Calculations on the Si(In)–O(P) center in cubic indium monophosphide [#216] (charge +1, spin 1/2, about Cs symmetry, nucleus: O with 1 Si at 1.62 Å and 1 In at 2.27 Å, part of the defect, 3.2 Å from the atom with the most spin) with HSE (remark: this charge is never the stable one) yield an isotropic ¹⁷O hyperfine constant A_iso of -123 MHz, an anisotropic ¹⁷O hyperfine coupling constant b (A∥ = a + 2b) of -4.79 MHz, a ¹⁷O C_Q of -4.85 MHz, a nuclear quadrupole coupling asymmetry η of 0.35, a site spin magnetisation (Voronoi-cell integration) of 0.086 electrons and a s contribution to the site's PAW-sphere spin magnetisation of 0.014 electrons. With r2SCAN+rVV10//rev-vdW-DF2, we obtain for the reaction Ni(dmap)2* → Ni(CH3N(CH3)CH2C(CH3)O)(dmap)* + H* on Al/Ni-terminated NiAl(110) precovered with 1.2 dmap per nm² (1.64 nm² cell, dmap: 1-dimethylamino-2-propoxide) (remark: the same calculation in rev-vdW-DF2 missed its lab check on clean surfaces' barriers; the layer has a lower arrangement that the search missed; the search may have missed a lower arrangement of the layer) a forward activation barrier from the adsorbed reactant of 1.34 eV. With r²SCAN, we obtain for one Ar atom captured by the Si monovacancy in iridium monosilicide [#62] (6 Ir and 2 Si around the argon atom) (remark: rough, from a coarse k-mesh) a relaxation volume of 11.4 Å3. With r2SCAN+rVV10, we obtain for an isolated W adatom on W(110) with 0.25 ML of Ag substituted into the surface layer (remark: not checked against measurements; the added element's arrangement is assumed) an E_a for exchange with a surface atom of 1.894 eV. Calculations on an ordered monolayer of the carboxylic acid C11H5F17O2 (R-COOH → RCOO* + ½ H2, R = 1H,1H,2H,2H-perfluorodecyl) on bare Al(111) (2.42 molecules per nm², 1 per cell) with rev-vdW-DF2 (remark: not checked against measurements; a thicker slab binds a little more weakly) yield an energy change per molecule on reaction of the gas with the uncoated surface (negative if energy is released) of -2.37 eV and a monolayer formation energy per unit area from the uncoated surface and the gas (negative if favourable) of -5.7 eV/nm². With r2SCAN+rVV10, we obtain for the reaction O-H* + SiH3(NiPr2) → O-SiH3* + HNiPr2 (first ligand exchange) on hydroxylated MgO(111), with 13.1 bridging OH per nm² (lateral cell size 0.91 nm²) (remark: this method missed its lab check on barriers; a higher saddle may lie on the way; a lower path may exist) a barrier height ΔE‡ referenced to the adsorbed reactant state of 0.83 eV, a barrier height measured from the separated reactants of 0.27 eV, a reverse energy barrier from the product state before desorption of 1.95 eV and an overall barrier height including desorption, max(E_j − E_i) over all states i and later states j of 0.83 eV. Calculations on an ordered monolayer of the amine C8H19N (R-NH2 → RNH2*, R = octyl) on clean hexagonal La2O3(0001) (surface density 2.99 molecules per nm², 2 in each cell) with optB88-vdW on rev-vdW-DF2 geometries (remark: not checked against measurements) yield an energy change per molecule on reaction of the gas with the uncoated surface (negative if energy is released) of -1.58 eV. With optB88-vdW//rev-vdW-DF2, we obtain for Si3H8* → SiH3SiHSiH3* + H* on Cl-precovered, Si-terminated NbSi2(10-12) (9.1 Cl/nm²) (lateral cell area: 1.53 nm²) (remark: the same calculation in rev-vdW-DF2 missed its lab check on clean surfaces' barriers; the layer has a lower arrangement that the search missed; the barrier may be too high, as the path starts above the reactants' lowest state; the surface itself rearranges; the layer rearranges into a higher form than its reference, and a lower one may exist; the search may have missed a lower arrangement of the layer; may include a further rebuilding of the surface; it binds differently on the clean surface) a ΔE_TS relative to the clean surface (gas-phase reference for both) of 2.62 eV. Calculations on an In atom (bonded to 6 O; 3.22 Å from the defect) at an O vacancy holding two H (charge +2; as one H on metal and a hydroxyl; the missing O was bonded to 2 In and 2 Ga; nearest metals Ga at 1.9 Å, In at 2.2 Å, In at 2.3 Å, Ga at 3.3 Å and Ga at 3.5 Å) in a-InGaO (In:Ga = 2:1) with r²SCAN (remark: not checked against measurements; a learned potential made the glass; without the cell's charged background, about 0.2 eV higher per unit of positive charge; with the core hole its sign may differ) yield an In 1s XPS binding energy shift (initial-state approximation) referenced to the mean of all In sites in the defect-free film of -0.45 eV and an initial-state ΔBE(In 1s) vs. the same atom without the defect of 0.01 eV. With RPBE//r2SCAN+rVV10, we obtain for the ligand transfer F* + TiCl4 → Cl* + TiFCl3, which hands Cl to a top Ga atom (originally bonded to 5 F) on GaF3 in amorphous form (A = 1.39 nm² per surface cell) (remark: not checked against measurements; a ligand has nearly transferred in the adsorbed state; one site of one small amorphous model) an adsorption energy before reaction (negative if bound) of 0.23 eV. With rev-vdW-DF2, we obtain for SiHI2 adsorbed on Si-terminated MnP-type RhSi(011) (axes b < a < c) precovered with 4.4 CH2CHCH2 per nm² (lateral cell area: 1.58 nm²) (remark: this method missed its lab check on clean surfaces; the layer rearranges into a higher form than its reference, and a lower one may exist) a formation energy (gas-phase references: HI, SiH4, H2) of -2.12 eV. Calculations on an O atom (bonded to 2 In and 1 Ga; 3.05 Å from the defect) at an O vacancy (charge +2; the missing O was bonded to 3 In; nearest metals In at 2.2 Å, In at 2.4 Å, In at 2.7 Å, Ga at 2.8 Å and Zn at 3.3 Å) in amorphous In-Ga-Zn oxide (In:Ga:Zn = 2:3:1) with r²SCAN (remark: such values missed their lab check; a learned potential made the glass) yield a NQCC C_Q for ¹⁷O of 6.43 MHz and an asymmetry parameter of the nuclear quadrupole interaction of 0.33.